Calculated properties

TASK predicts that substitutional Sb on a threefold-coordinated Ge site with three Ge neighbors near the GeO2/Ge(001) interface (1.4 Å deep in Ge, measured from interface 2) (remark: one site in one model; an unsure charge correction; the same calculation in HSE06 missed its lab check) has a (0/-2) charge transition level above the Ge VBM of 0.72 eV.

RPBE//r2SCAN+rVV10 gives the etch step Cl2(g) → Cl (near the surface, with no covalent bond to it) + Cl (on the site's own Si), with the surface's Si-Cl parted, which frees Cl, where Cl isn't free, but shares its unpaired electron with Cl, 2.6 Å away (the first reaction of Cl2 near the Si-N back bond (to *N) of (*N)2(*NH)SiCl) on β-Si3N4(0001) with 6.0 Cl and 6.0 NH per nm² (1.50 nm² cell) (remark: not checked against measurements) an E_ads before reaction (negative = bound) of 0.14 eV and a product energy with respect to the separated reactants of 2.70 eV.

TASK on r2SCAN geometries gives Sn-substituted GaAs (F-43m, 3.12% Sn occupancy on the As site, 6.9×10²⁰ cm⁻³) (regularly spaced neutral dopants, constrained to the pristine r2SCAN cell, no SO coupling) (remark: not checked against measurements) a doping-induced valence band edge shift (aligned at the host cores) of 0.252 eV, a retained spectral weight at the valence band maximum (VBM) of 80 %, an atom-projected weight of Sn at the valence band edge E_V of 13 %, a ΔE_C on doping (host-core aligned) of 0.054 eV, a conduction-band-edge spectral weight after doping of 89 % and a projection of the CBM state onto Sn of 0.3 %.

r2SCAN+rVV10 gives the reaction O-H* + AlMe2(OiPr) → O-AlMe(OiPr)* + CH4 (first ligand exchange) on (-111) surface of monoclinic ZrO2, hydroxylated with 4.5 bridging OH per nm² (simulation box cross-sectional area: 1.33 nm2) a slab HOMO energy vs. vacuum after reaction (any gas-phase product removed) of -6.43 eV, a slab LUMO energy relative to vacuum after the reaction step (any gaseous product removed) of -2.06 eV and an outward dipole of the supercell after the reaction and removal of any gaseous by-product, minus that of the pre-reaction surface of 0.03 e Å.

r2SCAN on HSE06 geometries gives Pt on Hf's site in HfZrO4 in Pc (polar orthorhombic phase, Hf and Zr in alternate (001) planes, charge -1, spin 1/2, about C1 symmetry, nucleus: O with 1 Hf at 2.03 Å and 2 Zr at 2.03 to 2.13 Å, 2.81 Å from the atom with the most spin) (remark: in a test radical the isotropic part was over 25% off the all-electron value) a ¹⁷O Fermi contact term of -16.7 MHz and an anisotropic part b of the ¹⁷O hyperfine interaction (A∥ = a_iso + 2b) of -3.02 MHz.

ωB97X-V predicts that the gas-phase abstraction Ni(dmap)_2 + OH → Ni(CH3N(CH2)CH2CH(CH3)O)(dmap) + H2O, dmap = 1-dimethylamino-2-propoxide (dmap: 1-dimethylamino-2-propoxide) (remark: spin-contaminated) has a Hirshfeld partial charge on the Ni atom of the first product of 0.27 e.

G0W0@ωB97X-D3(BJ)//ωB97X-D3(BJ) predicts that gaseous ZnMe(OPh) (name: methyl(phenoxo)zinc) (remark: not checked against measurements) has an IE of occupied level 14, numbered from the top with degenerate levels merged of 17.5 eV, an IE of occupied level 15, numbered from the top with degenerate levels merged of 17.6 eV, an IE of occupied level 16, numbered from the top with degenerate levels merged of 17.8 eV, an IE of occupied level 17, numbered from the top with degenerate levels merged of 19.2 eV, an IE of occupied level 18, numbered from the top with degenerate levels merged of 19.6 eV and an IE of occupied level 19, numbered from the top with degenerate levels merged of 22.4 eV.

HSE06 gives a carbon–bismuth defect pair (C_Si–Bi_Si) in diamond cubic Si (spin state with total moment 1 μB for defect charge 0 and 0 μB for defect charge -1) (remark: such values missed their lab check) a PL FWHM (0 K, hole capture, initial charge -1) of 0.16 eV.